Calculated properties

SiOCH, modeled as methylated amorphous SiO2 with 2.8 Si-CH3 and 1.4 OH per nm², reaction O-[C3H9Si]* + Ir(MeCp)(chd) → O-Ir(chd)* + [C3H9Si]MeCp (Ir(MeCp)(chd) = (1,3-cyclohexadiene)(methylcyclopentadienyl)iridium) at a full inhibitor layer of (dimethylamino)trimethylsilane (bound by SiMe3(NMe2) + H* → SiC3H9* + C2H7N; 0.7 per nm²), surface cell area 1.45 nm² by r2SCAN+rVV10 (remark: not checked against measurements; one patch of a glass that a learned potential made; the slab may have a lower form) -> ΔE_rxn (separated reactants → adsorbed products) 2.45 eV, net reaction energy with reactants and products at infinite separation 2.65 eV
bare W(110), reaction [C2H3O2]* + Hf(MeCp)2Me2 → Me* + [C2H3O2]Hf(MeCp)2Me* (Hf(MeCp)2Me2 = dimethylbis(methylcyclopentadienyl)hafnium) at a full inhibitor layer of acetic acid (bound by AcOH → C2H3O2* + ½ H2; 7.4 per nm²), 1.48 nm² cell, gas at 10 Pa by transition-state theory on rev-vdW-DF2//r2SCAN+rVV10 (remark: not checked against measurements; from a constrained structure, not a true saddle; its electronic state is in doubt; with estimated vibrations) -> log10 of the forward rate constant from the adsorbed state (s⁻¹) at 250 °C -54.9
amorphous WO3 with 4.1 OH per nm² (a model of tungsten's native oxide), carrying the product of O-H* + Mo(NMe2)4 → O-Mo(NMe2)3* + HNMe2, H2 adsorbed, lateral cell area 1.46 nm², under 10 Pa of gas by transition-state theory on rev-vdW-DF2//r2SCAN+rVV10 (remark: not checked against measurements; one patch of a glass that a learned potential made; the precursor's own reaction is doubtful) -> log10 of the equilibrium site occupancy (fraction of sites) by the intact molecule at 250 °C, neglecting reactions -7.6
amorphous MoO3 with 4.1 OH/nm² (model of the native oxide on Mo), reaction C4H12NOSi* + H2 → C4H13NOSi + H* at a full inhibitor layer of bis(dimethylamino)dimethylsilane (bound by SiMe2(NMe2)2 + H* → SiC4H12N* + C2H7N; 2.0 per nm²), lateral cell area 1.46 nm², under 10 Pa of gas by transition-state theory on HSE06-D3(BJ)//r2SCAN+rVV10 (remark: r2SCAN+rVV10 missed its lab check on layers' densities and losses; one patch of a glass that a learned potential made; with estimated vibrations) -> log10 of the forward rate constant from the adsorbed state (s⁻¹) at 250 °C -7.3
clean (0001) facet of Ru, reaction HfCp(NMe2)3 → Hf(C5H5)(NMe2)2* + NMe2* (HfCp(NMe2)3 = (cyclopentadienyl)tris(dimethylamido)hafnium) at a full inhibitor layer of octylphosphonic acid (bound by OctPO3H2 → PC8H18O3* + ½ H2; 5.7 per nm²), less one molecule per cell,, surface cell area 1.57 nm² by rev-vdW-DF2//r2SCAN+rVV10 (remark: not checked against measurements; a surface atom is drawn up, over an unknown barrier; from a constrained structure, not a true saddle; the reference layer relaxed to a lower form) -> ΔETS (vs. separated reactants) 7.55 eV, activation energy Ea referenced to the adsorbed state 8.21 eV, change in transition-state energy due to the inhibitor (inhibited − uninhibited, most favorable site on each) 9.32 eV
bare (100) face of TiN, trimethylindium adsorbed on a full inhibitor layer of butanethiol (bound by BuSH → C4H9S* + ½ H2; 5.6 per nm²), less one molecule per cell,, lateral cell area 1.78 nm², under 10 Pa of gas by transition-state theory on r2SCAN+rVV10 (remark: not checked against measurements; its electronic state is in doubt; the reference layer relaxed to a lower form; with estimated vibrations) -> log10 of the equilibrium site occupancy (fraction of sites) by the intact molecule at 250 °C, neglecting reactions -8.8
OH-terminated monoclinic HfO2(-111) (2.3 terminal and 2.3 bridging OH nm⁻²), Mo(CO)6 adsorbed, surface cell area 1.31 nm² by r2SCAN+rVV10 -> shortest distance from the molecule's O to the surface's Hf 2.56 Å, net Bader charge of the adsorbed molecule -0.02 e
Si(100)-(2×1), with one Cl on each dimer atom, reaction Hf(NEtMe)4 → Hf(NEtMe)3* + NEtMe* (opening one of the surface's Si-Si bonds; Hf(NEtMe)4 = tetrakis(ethylmethylamido)hafnium), 1.18 nm² cell by optB88-vdW//r2SCAN+rVV10 (remark: r2SCAN+rVV10 missed its lab check on barriers; a higher saddle may lie on the way; a lower path may exist; an electron probably moves on adsorption; crowded by its periodic images) -> activation energy Ea referenced to the adsorbed state 3.14 eV